{"formula": "SnAg3Mg", "sg": "#63", "xc": "r²SCAN+rVV10, with independent particles", "optical constant k of the film at 193 nm": 1.49, "n_film(193 nm)": 0.88}
{"formula": "9R lithium", "case": "(01-18) surface plane", "xc": "DFT-r2SCAN", "surface energy γ [J/m²]": 0.50}
{"formula": "Cr2Ga4O9", "sg": "#165", "case": "temperature: 300", "xc": "Boltzmann equation in r²SCAN", "remark": "without scattering by spins", "average lattice thermal conductivity at 300 K (r2SCAN) [W/(m K)]": 13.5, "lattice contribution to the thermal conductivity along the least conducting axis at 300 K, calculated by solving the BTE with the r²SCAN functional [W/(m K)]": 13.12, "ratio of maximum to minimum directional lattice thermal conductivity at 300 K from the Boltzmann transport equation with the r2SCAN functional": 1.09}
{"formula": "RbLiO", "sg": "Pnma", "xc": "DFT-HSE06", "HSE06 Raman shift of the most intense line above 50 cm⁻¹ [cm-1]": 522.4, "HSE06 Raman efficiency of the most intense line above 50 cm⁻¹ [10⁻⁹ per cm and steradian]": 22.8, "total Raman scattering efficiency above 50 cm⁻¹ (HSE06, LO modes excluded) [10⁻⁹ per cm and steradian]": 72.7, "HSE06 area fraction of the strongest peak in the Raman spectrum [%]": 31, "HSE06 maximum zone-center phonon frequency without the non-analytical term correction [cm-1]": 678}
{"formula": "BiSc2Se", "sg": "#194", "case": "(10-11) surface plane", "xc": "DFT-r2SCAN", "surface energy γ [J/m²]": 0.68}
{"formula": "palladinite (palladium oxide)", "xc": "DFT-r2SCAN", "E_form [eV/atom]": -0.59, "measured": "formation enthalpy = -27.6 kcal/mol (298 K)"}
{"formula": "ZnCu2SiTeSe3", "sg": "#1", "case": "(1 0 0) surface plane", "xc": "DFT-r2SCAN", "surface energy γ [J/m²]": 0.38}
{"formula": "In2Ag2TeS3", "sg": "#5", "xc": "r²SCAN+rVV10", "crystallographic density Dx [g/cc]": 5.29, "ΔE vs. competing phases [meV atom⁻¹]": 43, "cohesive energy [eV/atom]": 3.40}
{"formula": "SnZr3O8", "sg": "#42", "xc": "r²SCAN+rVV10", "bulk modulus B [GPa]": 203}
{"formula": "CaSb3O6", "sg": "R-3", "xc": "r²SCAN+rVV10", "volume per atom [Å³ per atom]": 15.2}
{"formula": "half-Heusler NiGdSb", "xc": "DFT-r2SCAN", "volume per atom [Å³ per atom]": 21.6}
{"formula": "InBiS", "sg": "#12", "case": "(1 0 0) surface plane", "xc": "r²SCAN+rVV10", "IP [eV]": 4.90}